Computed values

Compound & Symmetry & Functional & Remark & Highest-frequency Γ mode without LO–TO splitting [cm^-1] \\
\hline
Zr2WVC4 & R3m & DFT-PBEsol & without LO-TO splitting & 675 \\
tetragonal Zn2Fe & I41/amd, No. 141 & DFT-PBEsol & without LO-TO splitting & 256 \\
cubic IrRuZrSc & F-43m, No. 216 & DFT-PBEsol & without LO-TO splitting & 263 \\
Fe3Co3Ni & R3m & DFT-PBEsol & without LO-TO splitting & 318 \\
rhombohedral SnAu2Sb & R-3m, No. 166 & PET-OMAD-S (machine-learned potential) & without LO-TO splitting & 119 \\
Rh2ZnIn2 & P4/mbm & SevenNet-l3i5 (machine-learned potential) & without LO-TO splitting & 203 \\
Ti4VGe3 & I4/mcm & PET-OMAD-S (machine-learned potential) & without LO-TO splitting & 337 \\
hexagonal AlInV4C2 & P-6m2, No. 187 & PET-OMAD-S (machine-learned potential) & without LO-TO splitting & 697 \\
trigonal Ni2RhTe6 & P-31m, No. 162 & DFT-PBEsol & without LO-TO splitting & 227 \\
Hf2FeCu & P4/mmm & DFT-PBEsol & without LO-TO splitting & 201 \\
La4YAu5 & P4/mmm & SevenNet-0 (machine-learned potential) & without LO-TO splitting & 112 \\
trigonal Cu7Ag2 & P-31m, No. 162 & DFT-PBEsol & without LO-TO splitting & 235 \\
hexagonal AuCuO2 & P63/mmc, No. 194 & MACE-MPA-0 (machine-learned potential) & without LO-TO splitting & 503 \\
orthorhombic Mo2BaF8 & Immm, No. 71 & SevenNet-l3i5 (machine-learned potential) & not the ground state; without LO-TO splitting & 521 \\
orthorhombic Ru6WTi5 & Immm, No. 71 & DFT-PBEsol & without LO-TO splitting & 318 \\
tetragonal ZnTi2Zr3 & P4/mmm, No. 123 & PET-MAD-S 1.6 (machine-learned potential) & without LO-TO splitting & 209 \\